Computed values

amorphous Ga-Zn oxide (Ga:Zn = 1:2), Zn atom (neighbours O at 1.95, 1.97, 1.97, 2.12 and 2.37 Å; nearest metal Zn at 2.69 Å; 4.79 Å from the defect) at an O vacancy holding one H (charge 0; as H on metal; the missing O was bonded to 1 Ga and 2 Zn; nearest metals Zn at 1.2 Å, Ga at 1.7 Å, Zn at 2.5 Å, Zn at 3.3 Å and Ga at 3.4 Å)
functional: LAK on r2SCAN geometries
remark: not checked against measurements; a learned potential made the glass; it may ionize in a larger cell; the isotropic part lacks core polarization; this form is never the stable one in HSE06
isotropic HFCC of ⁶⁷Zn: 17.8 MHz
⁶⁷Zn hyperfine principal value (smallest in magnitude): 16.7 MHz
⁶⁷Zn hyperfine principal value (intermediate in magnitude): 17.0 MHz
zinc-67 principal hyperfine parameter A of largest magnitude: 19.8 MHz